{"formula": "bare Ru(0001) vs. amorphous SiO₂ with 4.1 F per nm²", "case": "initial uptake of bis(cyclopentadienyl)ruthenium with no inhibitor, at 10 Pa precursor", "xc": "transition-state theory on optB88-vdW//r2SCAN+rVV10 (no better than guessing on published processes)", "remark": "r2SCAN+rVV10 missed its lab check on sticking probabilities; first steps on ideal surfaces, not a film's selectivity; one patch of a glass that a learned potential made; the limits are for a further step that takes 1 s or no time; the slab has a lower form; this approach missed its lab check on selectivity; uptake on Ru(0001) may be too high", "lower limit of the decimal logarithm of the uptake rate on Ru(0001) relative to that on fluorine-treated SiO₂ at 150 °C": 33.7, "lower limit of the decimal logarithm of the uptake rate on Ru(0001) relative to that on fluorine-treated SiO₂ at 250 °C": 27.9, "lower limit of the decimal logarithm of the uptake rate on Ru(0001) relative to that on fluorine-treated SiO₂ at 350 °C": 24.0, "maximum estimated log10 of the Ru(0001) to fluorinated SiO₂ uptake-rate ratio at 150 °C": 44.7, "maximum estimated log10 of the Ru(0001) to fluorinated SiO₂ uptake-rate ratio at 250 °C": 39.2, "maximum estimated log10 of the Ru(0001) to fluorinated SiO₂ uptake-rate ratio at 350 °C": 35.5}